DFT results

Calculations on Ag substituting for Pt in Pt3In2 (P63/mmc) (1 in 24) with HSE06 yield an average DOS within approximately ±0.4 eV of the Fermi level of 0.175 states/eV per atom.

Calculations on a neutral gold vacancy (next to 5 In and 3 Sn) in Au4In4Sn3Sb (P1, #1) (36 atoms/cell) with WC yield an average DOS within approximately ±0.4 eV of the Fermi level of 0.407 states/eV per atom.

With PBEsol, we obtain for Nb17FeS18 (R3m) an average DOS within approximately ±0.4 eV of the Fermi level of 0.541 states/eV per atom.

With r2SCAN, we obtain for Li substituting for Pd (site 1 of 5) in Pd7Ag5 (Pmm2) (1 in 21) an average DOS within approximately ±0.4 eV of the Fermi level of 0.669 states/eV per atom.

With r²SCAN+SOC, we obtain for a neutral copper vacancy in TlCuF3 (I4/mcm, #140) (30 atoms/cell) (remark: doubtful: the average over energy may be far from the value at the Fermi level itself, and can even change the other way) an average DOS within approximately ±0.4 eV of the Fermi level of 0.315 states/eV per atom.

With r²SCAN+SOC, we obtain for Sr2PtCuAl4 (Pm) an average DOS within approximately ±0.4 eV of the Fermi level of 0.408 states/eV per atom.

Calculations on a lead atom occupying a bismuth lattice site in La5Cu2Bi (I4/mcm, #140) (1 out of 4) with r²SCAN+rVV10 yield an average DOS within approximately ±0.4 eV of the Fermi level of 1.103 states/eV per atom.

Calculations on an antimony atom occupying a selenium lattice site (site 4 of 7) in Hf2Zr3Se7Te3 (P1, #1) (1 out of 14) with rev-vdW-DF2 yield an average DOS within approximately ±0.4 eV of the Fermi level of 0.251 states/eV per atom.

With r2SCAN, we obtain for Pt2Ni3Al5 (P4/mmm, #123) an average DOS within approximately ±0.4 eV of the Fermi level of 0.386 states/eV per atom.

With PBEsol, we obtain for In4PSb3 (R3m, #160) an average DOS within approximately ±0.4 eV of the Fermi level of 0.073 states/eV per atom.

With BEEF-vdW, we obtain for an arsenic atom occupying a silicon lattice site (next to 4 Co and 6 Si) in MoRuCoSi3 (R3m, #160) (1 out of 18) an average DOS within approximately ±0.4 eV of the Fermi level of 0.371 states/eV per atom.

Calculations on W6Si3C2N (P2) with LDA yield an average DOS within approximately ±0.4 eV of the Fermi level of 0.475 states/eV per atom.